Calculated properties

CaSn2F6 (Ibam) by DFT-PBE → density ρ 3.86 g cm⁻³, ΔE vs. competing phases 14 meV per atom, cohesive energy per atom 4.49 eV per atom
Cu5ScSe4 (I-4) by r²SCAN+rVV10 → calculated band-gap energy 1.04 eV